{"compound": "hexagonal lanthanum(III) oxide", "system": "cadmium incorporated on the lanthanum sublattice (CdLa), substituted fraction x = 1/18", "method": "MACE-MPA-0 (machine-learned potential)", "ΔE_sub [eV]": 6.15}
{"compound": "tetragonal uranium dibismuthide (100)", "space_group": "P4/nmm", "system": "11.0 Å thick", "method": "PBEsol", "remark": "not the ground state", "average nearest-neighbor distance [Å]": 3.114, "extent of the slab's atomic coordinates along the surface normal [Å]": 9.173, "closest atom–atom distance [Å]": 3.051}
{"compound": "orthorhombic Fe2Pd7 (010)", "space_group": "Fmmm", "system": "11.3 Å thick", "method": "PBEsol+DMFT", "calculated Eg [eV]": 0.00}
{"compound": "cubic Ni3CuAl4", "space_group": "Im-3m", "system": "neutral antisite copper on the aluminum sublattice (CuAl), 32-atom host supercell", "method": "HSE06", "DOS within ~0.4 eV of EF [states/eV per atom]": 0.267}
{"compound": "orthorhombic MnAlSi (010)", "space_group": "Pnma", "system": "4.5 Å thick", "method": "HSE06", "largest on-site spin moment [μB]": 3.655}
{"compound": "monoclinic Co2Ag3Al3 (010)", "space_group": "Cm", "system": "5.7 Å thick", "method": "PBEsol", "specific surface energy [J m-2]": 1.53}
{"compound": "tetragonal TaAuAg (110)", "space_group": "P4/nmm", "system": "6.0 Å thick", "method": "r²SCAN", "average nearest-neighbor distance [Å]": 2.829, "extent of the slab's atomic coordinates along the surface normal [Å]": 4.218, "closest atom–atom distance [Å]": 2.763}
{"compound": "LaPdIn4", "space_group": "P21/m", "system": "Cd substituting for In (6-fold site), 1 in 16", "method": "rev-vdW-DF2", "remark": "doubtful: it includes the strain energy of another functional's geometry", "ΔE_sub [eV]": 0.00}
{"compound": "orthorhombic Sn2ZnO3", "space_group": "Pmn21", "system": "neutral vacancy on the zinc sublattice (VZn), 24-atom simulation cell, with respect to the elemental phases", "method": "LDA", "remark": "doubtful: it includes the strain energy of another functional's geometry", "ΔEf [eV]": 2.47}
{"compound": "monoclinic CaLaAgTe3 (010)", "space_group": "P21/m", "system": "4.3 Å thick", "method": "r²SCAN", "specific surface energy [J m-2]": 0.48}
{"compound": "orthorhombic ZrTiW2Si8", "space_group": "C222", "system": "neutral vacancy on the tungsten sublattice (VW), 24-atom host supercell", "method": "r²SCAN", "DOS within ~0.4 eV of EF [states/eV per atom]": 0.290}
{"compound": "Na4CoO4", "space_group": "P-1", "system": "Cl substituting for O (site 4 of 4), 1 in 16", "method": "PBEsol", "remark": "not the ground state", "net magnetic moment of the simulation cell (spin only) [μB]": 19, "largest on-site spin moment [μB]": 2.909}
{"compound": "tetragonal La2Zn2AsSbO2", "space_group": "P4mm", "system": "gallium incorporated on the zinc sublattice (GaZn), 25% Ga-doped", "method": "PBEsol+U", "calculated HOMO-LUMO gap [eV]": 0.000}
{"compound": "PdNiSi2", "space_group": "P21/m", "method": "LDA", "DOS within ~0.4 eV of EF [states/eV per atom]": 0.297}
{"compound": "triclinic Y5CS5", "space_group": "P-1", "method": "PBEsol", "DOS within ~0.4 eV of EF [states/eV per atom]": 0.194}
{"compound": "orthorhombic NaH3O2", "space_group": "Pbca", "system": "2D form, layer number N = 1", "method": "optB88-vdW", "calculated minimum vertical band gap [eV]": 4.846}